Computed values

Task: estimate the r²SCAN+rVV10 result for the reaction Ru(tmm)(CO)3 → Ru(CO)3* + tmm* (Ru(tmm)(CO)3 = tricarbonyl(trimethylenemethane)ruthenium) at a full inhibitor layer of butanoic acid (bound by nPrCOOH → C4H7O2* + ½ H2; 6.1 per nm²), less one molecule per cell, on clean Cu(111) (1.48 nm² supercell) (remark: an unconfirmed saddle; the inhibitors move aside, over an unknown barrier).
Answer: Bader charge of the reacting Cu atom at the transition state 0.11 e and Bader charge of the reacting Ru atom at the transition state 0.64 e